{"compound": "calcium difluoride", "space_group": "Fm-3m", "system": "C atom occupying a Ca lattice site", "method": "r²SCAN", "remark": "this charge state isn't settled", "r_min(C–F), charge state q = -2 [Å]": 1.33, "Δr(C) from the lattice site, q = -2 [Å]": 1.82, "r_min(C–F), charge state q = -3 [Å]": 1.78, "Δr(C) from the lattice site, q = -3 [Å]": 2.19}
{"compound": "clean α-Fe2O3(01-12)", "system": "reaction Fe(acac)3* + 3 H* (on O) → Fe vacancy holding 3 H + Fe(acac)3(g) at a top Fe atom (originally bonded to 5 O), periodic surface cell, 1.35 nm² in area", "method": "RPBE//r2SCAN+rVV10", "remark": "not checked against measurements; a state may be metastable; another spin state is close in energy; crowded by its periodic images", "desorption energy of the volatile etch product [eV]": -1.06}